(0001)-oriented α-Al2O3 with its surface hydroxylated to 15.3 bridging OH per nm², surface O atom (bonded to H and Al, and to Ge of the adsorbate; donating an H bond to O; 0.2 Å above the adsorbate-free surface's top heavy atom) beside intact adsorbed GeF4, coverage 0.73 × 10¹⁴ cm⁻² by r2SCAN+rVV10 -> r(O-H) 1.01 Å, r(O-Al) 1.96 Å, length of the O-Ge bond to the adsorbed species 1.83 Å, r(H···O) as hydrogen-bond donor 1.73 Å
α-cristobalite SiO2(101) with 4.9 single silanols per nm², surface O atom (bonded to H and Si, and to Al of the adsorbate; 0.1 Å below the adsorbate-free surface's top heavy atom) beside the adsorbed product of the step O-AlMe(OiPr)* + H → O-Al(OiPr)(CH2)* + H2 (earlier: AlMe2(OiPr) monomer binds at O-H and loses Me as CH4), coverage 0.61 per nm² by r2SCAN+rVV10 (remark: the product may have lower forms) -> r(O-H) 0.97 Å, r(O-Si) 1.69 Å, length of the O-Al bond to the adsorbed species 1.98 Å
hydroxylated monoclinic HfO2 (-111) facet with 2.3 terminal OH and 2.3 μ-OH groups per nm², surface O atom (bonded to H, and to C of the adsorbate; 2.1 Å above the adsorbate-free surface's top heavy atom) beside reacted CO2 (turned into CHO3 (with OH from the slab, on Hf)), coverage 0.76 × 10¹⁴ cm⁻² by r2SCAN+rVV10 (remark: other products may be lower) -> r(O-H) 0.97 Å, length of the O-C bond to the adsorbed species 1.34 Å